formula & symmetry & system & method & result & lab value \\
\hline
AgRe8Te8Se8Cl31 & P1 & - & HSE06+D3 & computed band gap with SOC 2.27 eV; energy above the lowest-energy combination of other phases 20 meV atom⁻¹ & - \\
Au2 O4 Pd1 & Fddd & - & HSEsol & magnetic moment per atom 0.00 μB/atom & - \\
Cl9 Cu2 H4 Li2 Mg2 P1 & P1 & - & DFT-r2SCAN & shear modulus μ 10 GPa; elastic modulus (E) 26 GPa & - \\
Bi1 Na1 S2 & Fd-3m & - & r2SCAN+rVV10 & volume per atom 23.4 Å³/atom & - \\
Ce2Ta4C5 & C2/m & - & DFT-r2SCAN & magnetic moment per atom 0.00 μB/atom & - \\
F6 Li1 Mg1 Rh1 & P4₂nm & - & DFT-r2SCAN & magnetic moment per atom 0.00 μB/atom & - \\
Nb5 Si3 & I4/mcm & - & DFT-r2SCAN & formation energy from the elements -0.69 eV atom⁻¹ & formation enthalpy -486 kJ/mol (298 K) \\
Ca1 Cu2 O4(211) surface & I4₁/a & - & r2SCAN+U+rVV10 & electron work function 5.72 eV & - \\
CuAmO2 & R-3m & - & DFT-r2SCAN & formation energy from the elements -2.19 eV atom⁻¹ & - \\
Ba3Cu(PF6)8 & Amm2 & (102) surface & r2SCAN+rVV10 & specific surface energy 0.14 J m-2 & - \\
B1 Ge7 Ir8 & Pm & - & DFT-r2SCAN & bulk elastic modulus 197 GPa & - \\
Ir1 La1 O3(210) surface & Pnma & - & DFT-r2SCAN & specific surface energy 1.45 J m-2 & - \\
Cr5Si3 & I4/mcm & - & DFT-r2SCAN & bulk elastic modulus 139 GPa & - \\
Ta3Ru8Sn5 & P4/mmm & - & DFT-r2SCAN & volume per atom 16.1 Å³/atom & - \\
Hg1 S4 Ta2 & R32 & - & r2SCAN+rVV10 & formation energy from the elements -1.02 eV atom⁻¹ & - \\
Ba2 Cr2 Ge3 O18 Sr4 W1 & P-3m1 & - & DFT-r2SCAN & volume per atom 11.8 Å³/atom & - \\
C7 Ti8 & Fm-3m & - & DFT-r2SCAN & volume per atom 10.8 Å³/atom & - \\
C2 La1 Ni1 & Amm2 & - & DFT-PBEsol & formation energy from the elements -0.29 eV atom⁻¹ & - \\
Bi1 Ir1 Na1 & I4/mmm & - & r2SCAN+rVV10 & shear modulus μ 22 GPa; elastic modulus (E) 57 GPa & - \\
AlB2-type GdB₂(11-22) surface & - & - & DFT-r2SCAN & specific surface energy 1.79 J m-2 & - \\
Br5 Ir1 Sn1 & C2/m & - & DFT-r2SCAN & volume per atom 34.6 Å³/atom & - \\
thortveitite-type Sc₂Ge₂O₇ & C2/m & - & DFT-r2SCAN & volumetric mass density 4.20 g/cm^3; energy above the lowest-energy combination of other phases 11 meV atom⁻¹; cohesive energy 6.01 eV atom⁻¹ & - \\
As4 Ge2 Sr3 & P-1 & - & DFT-r2SCAN & magnetic moment per atom 0.00 μB/atom & - \\
Ba3 La1 Pd4 & P2₁/m & - & DFT-r2SCAN & magnetic moment per atom 0.00 μB/atom & - \\